Hf₅ZrAl₃ in P6₃/mcm, no. 193 / r²SCAN / ρλ along the worst axis: 17.5 ×10⁻¹⁶ Ω m²
V3Cr2Ru in P4/mmm / r²SCAN / ρλ along the worst axis: 15.4 ×10⁻¹⁶ Ω m² / current spin polarization: -22 %
Ni5Zn4 in I4/mmm / r²SCAN / ρλ along the worst axis: 14.3 ×10⁻¹⁶ Ω m² / current spin polarization: 4 %
Nb₆PtGa in I4/mmm, no. 139 / r²SCAN / ρλ along the worst axis: 14.8 ×10⁻¹⁶ Ω m²
Ni₂Rh₉Ir in P4/mmm, no. 123 / r²SCAN / ρλ along the worst axis: 16.0 ×10⁻¹⁶ Ω m²
YZnAl in P63/mmc / r²SCAN / ρλ along the worst axis: 20.4 ×10⁻¹⁶ Ω m²
Ti₂Co in Cmcm, no. 63 / r²SCAN / ρλ along the worst axis: 19.6 ×10⁻¹⁶ Ω m²
NaAuGa₃ in I4mm, no. 107 / r²SCAN / ρλ along the worst axis: 11.4 ×10⁻¹⁶ Ω m²
Pd₂Ge in Pnma, no. 62 / r²SCAN / ρλ along the worst axis: 29.8 ×10⁻¹⁶ Ω m²
Ti3Te4Se2 in P3m1 / r2SCAN+rVV10 / ρλ along the worst axis: 543 ×10⁻¹⁶ Ω m²
Ca2MnGaO5 in Pnma / r2SCAN+U / ρλ along the worst axis: 170 ×10⁻¹⁶ Ω m² / current spin polarization: 100 %
Zr₂Se₂S in Immm, no. 71 / r²SCAN / ρλ along the worst axis: 24.8 ×10⁻¹⁶ Ω m²
Pt₄Cu₃Zn in I4/mmm, no. 139 / r²SCAN / ρλ along the worst axis: 14.1 ×10⁻¹⁶ Ω m²
Ca₃Ga₄Ge₄ in Immm, no. 71 / r²SCAN / ρλ along the worst axis: 35.4 ×10⁻¹⁶ Ω m²
SmIrIn₂ in Cmcm, no. 63 / r²SCAN / ρλ along the worst axis: 18.4 ×10⁻¹⁶ Ω m²
LaYRh₂In₄ in Amm2, no. 38 / r²SCAN / ρλ along the worst axis: 20.8 ×10⁻¹⁶ Ω m²